According to PBE+D3(BJ), LuTl$_3$ in Pm$\bar{3}$m, cubic (remark: doubtful) has a density of states within about 0.2 eV of the Fermi level of 0.499 states/eV per atom.

According to GFN1-xTB (tight binding), a 2D sheet of NbMoSe$_4$ (biaxial strain ε$_∥$ = +1.5%) has a density of states within about 0.2 eV of the Fermi level of 0.763 states/eV per atom, an energy relative to the unstrained cell of 3.666 meV/atom and a mean in-plane stress, positive in tension of 1.098 N/m.

According to WC, Ir has a density of states within about 0.2 eV of the Fermi level of 0.917 states/eV per atom and a mean Fermi velocity of 7.899 10⁵ m/s.

At the revTPSS level, ScNbSn$_4$ in I422, tetragonal shows a density of states within about 0.2 eV of the Fermi level of 0.703 states/eV per atom.

At the GGA-PBE level, MoN in P63mc shows a density of states within about 0.2 eV of the Fermi level of 0.750 states/eV per atom, a mean Fermi velocity of 3.622 10⁵ m/s and an energy relative to the NiAs type structure of 243.2 meV/atom.

According to LDA, a sheet of MoReS4 has a density of states within about 0.2 eV of the Fermi level of 0.490 states/eV per atom.

According to GGA-PBE, KBiO$_3$ in Pm$\bar{3}$m, cubic (constrained to the KNbO$_3$ lattice) (remark: doubtful) has a density of states within about 0.2 eV of the Fermi level of 0.189 states/eV per atom.

At the revTPSS level, Al$_2$Cu in P$\bar{3}$m1, trigonal (ε$_{biax}$ = +4.5% in the (11$\bar{2}$0) plane, all other strains zero) shows a density of states within about 0.2 eV of the Fermi level of 0.264 states/eV per atom and a mean Fermi velocity of 10.26 10⁵ m/s.

According to GGA-PBEsol, a 2D sheet of HfVS$_3$Se has a density of states within about 0.2 eV of the Fermi level of 0.407 states/eV per atom, a spin polarisation near the Fermi level of 80.91 % and a largest spin moment on one atom of 1.258 μB.

According to LDA, HgBi$_2$ in P6/mmm, hexagonal has a density of states within about 0.2 eV of the Fermi level of 0.472 states/eV per atom, a mean Fermi velocity of 10.29 10⁵ m/s, a shear modulus (Hill average) of 14.09 GPa, a Young's modulus (Hill average) of 38.99 GPa, an elastic constant C11 of 77.72 GPa and an elastic constant C12 of 58.37 GPa.

At the rSCAN level, WMoN$_2$ in Pmm2, orthorhombic shows a density of states within about 0.2 eV of the Fermi level of 0.506 states/eV per atom.

At the LDA level, NbW$_4$ in Fmmm, orthorhombic shows a density of states within about 0.2 eV of the Fermi level of 0.420 states/eV per atom.

At the GGA-PBE level, MnFePtNi in Pmmm, orthorhombic ((010)-plane biaxial strain: +1.5%) (remark: not the ground state) shows a density of states within about 0.2 eV of the Fermi level of 1.155 states/eV per atom, a spin polarisation near the Fermi level of 29.36 % and a largest spin moment on one atom of 2.707 μB.

According to AM05, PtPd$_2$NiSi$_4$ in Pm, monoclinic has a density of states within about 0.2 eV of the Fermi level of 0.263 states/eV per atom.

At the GGA-PBE level, TiWSi$_4$ in Amm2, orthorhombic (ε$_{biax}$ = +1.6% in the (001) plane, all other strains zero) shows a density of states within about 0.2 eV of the Fermi level of 0.553 states/eV per atom, an energy relative to the unstrained cell of 7.618 meV/atom and a mean in-plane stress, positive in tension of 5.509 GPa.

According to GGA-PBE, Al3Co in Pm-3m has a density of states within about 0.2 eV of the Fermi level of 0.387 states/eV per atom, a shear modulus (Hill average) of 59.36 GPa, a Young's modulus (Hill average) of 153.8 GPa, an elastic constant C11 of 200.3 GPa, an elastic constant C12 of 88.08 GPa and an elastic constant C44 of 61.64 GPa.